* tetragonal Fe2BeB2 (P4/mbm, #127): r2SCAN magnetic moment 0.00 μB/atom
* monoclinic AcBe2F7 (Cm, #8): r2SCAN+rVV10 magnetic moment 0.00 μB/atom
* trigonal CsBiF4 (P-3m1, #164): r2SCAN+rVV10 magnetic moment 0.00 μB/atom
* triclinic Li3BO3 (P-1, #2): r2SCAN magnetic moment 0.00 μB/atom
* tetragonal CaMn2Sb2 (P4mm, #99): r2SCAN magnetic moment 0.00 μB/atom
* BiCl3 (Cmcm): r2SCAN magnetic moment 0.00 μB/atom
* trigonal Ta4RuC3 (P3m1, #156): r2SCAN magnetic moment 0.00 μB/atom
* cubic PaO2 (Fm-3m, #225): PBE magnetic moment 0.00 μB/atom
* orthorhombic CsNiO2 (Ima2, #46): r2SCAN+rVV10 magnetic moment 0.00 μB/atom
* CaHf(BO3)2 (R-3c): PBE magnetic moment 0.00 μB/atom
* orthorhombic Y2Ni2Hg (Cmmm, #65): r2SCAN magnetic moment 0.00 μB/atom
* monoclinic NdSmLu2O6 (P21/m, #11): PBE (remark: 4f moments left out) magnetic moment 0.00 μB/atom
* BiMnO3 (Pna21): r2SCAN magnetic moment 0.80 μB/atom [experiment: BiMnO3 (phase not stated): saturation moment per atom = 0.72 μB (bulk, low temperature, per perovskite unit cell)]
* orthorhombic CaB4O7 (Pmn21, #31): r2SCAN magnetic moment 0.00 μB/atom
* tetragonal BaCaMn4As4 (P4/mmm, #123): r2SCAN magnetic moment 0.00 μB/atom
* rhombohedral CsLuZn3Te5 (R3m, #160): r2SCAN magnetic moment 0.00 μB/atom
* tetragonal OsOF3 (P42/mnm, #136): r2SCAN+rVV10 magnetic moment 0.00 μB/atom
* hexagonal SrMn4Bi5 (P63/mmc, #194): r2SCAN (remark: the magnetic order is undecided) magnetic moment 1.53 μB/atom
* tetragonal U2FeSb4 (P-4m2, #115): PBE magnetic moment 0.00 μB/atom
* monoclinic MgH(BH4) (P21, #4): r2SCAN magnetic moment 0.00 μB/atom
* tetragonal Rb2AuI (P4/mmm, #123): r2SCAN magnetic moment 0.00 μB/atom
* rhombohedral TlDySe2 (R-3m, #166): r2SCAN+rVV10 (remark: 4f moments left out) magnetic moment 0.00 μB/atom
* tetragonal TiRh4Al3 (I4/mmm, #139): r2SCAN magnetic moment 0.00 μB/atom
* Al3PSe3 (Cm): HSE06 magnetic moment 0.00 μB/atom